{"formula": "N2(ads) on NH-precovered Mo(110) with a NH areal density of 12.5 × 10^14 cm⁻²", "case": "1.12 nm² cell", "xc": "rev-vdW-DF2", "remark": "this method missed its lab check on clean surfaces", "adsorption energy E_ads (negative = bound) [eV]": -0.58, "ΔE_ads relative to the clean surface (positive = weaker adsorption) [eV]": 1.02}
{"formula": "EtOH adsorbed on fluorinated bixbyite In2O3(111), with 3.4 bridging F per nm²", "case": "coverage 0.56 per nm², intact", "xc": "ωB97M-V//r2SCAN+rVV10", "remark": "not checked against measurements", "adsorption energy (negative if bound) [eV]": -1.40}